- Y₈FeGa₂ (110) (C2/m), slab thickness = 14.3 Å: SG4 density of states within about 0.2 eV of the Fermi level 1.169 states/eV per atom
- Sc₅SiSe₄ (100) (I4/m), slab thickness = 12.8 Å: hybrid DFT (HSE06) work function 2.89 eV
- V-phase Sc₂AlSi₂, Tl_Al center, on 1 of 6 sublattice sites: LDA+SOC substitution energy 1.11 eV
- SrAuZn₂Ge (Fmm2): DFT (r2SCAN) volume 20.5 Å³/atom
- Hf₂ZrCo₃ (110) (P4/mmm), slab thickness = 6.6 Å: DFT (PBEsol) net magnetic moment 0.00 μB/atom
- AgPbBr₃ (Pm), V_Br⁰ center (site 1 of 3), relative to the pure elements, supercell of 35 atoms: DFT (PBEsol) formation energy 2.76 eV
- BaRh₄Sn₆ (001) (I-42m), slab thickness = 14.4 Å: optB88-vdW (remark: doubtful: it includes the strain energy of another functional's geometry) surface energy 0.85 J/m2
- M-GdTaO₄, Hf_Gd center, on 1 of 4 sublattice sites: DFT (PBEsol) net spin moment of the cell 20.04 μB, largest spin moment on one atom 6.800 μB
- ZnInAlTe4 (I-4), Hf substituting for In, 1 in 5: GAM (remark: doubtful: it includes the strain energy of another functional's geometry) substitution energy 1.31 eV
- LaPtAlSi₂ (100) (I4mm), slab thickness = 10.9 Å: rev-vdW-DF2 density of states within about 0.2 eV of the Fermi level 0.370 states/eV per atom
- Cs₂AgVS₄ (Fddd), W_V center, on 1 of 4 sublattice sites: DFT (PBEsol) net spin moment of the cell 1 μB, largest spin moment on one atom 0.266 μB
- CdHg2ZnS4 (P3m1), (11-20) surface, 6.1 Å film: DFT (r2SCAN) surface energy 0.33 J/m2
- MgVRu2 (P4/mmm): DFT (r2SCAN) lattice constant a 2.997 Å, lattice constant c 6.268 Å
- Ta₄FeZn (P4/mcc), Fe_Zn⁰ center, cell size N_atoms = 24: DFT (PBEsol) density of states within about 0.4 eV of the Fermi level 1.073 states/eV per atom
- Mg₂ZnSi, film, in (010) orientation,, around 8 Å in thickness, indices relative to the ordered structure's axes, outermost Mg exchanged for Al: DFT (PBEsol) work function 4.18 eV
- La2Pd4AgSi3 (P-4m2), Li substituting for Pd (site 2 of 3), 1 in 16: hybrid DFT (HSE06) substitution energy 1.37 eV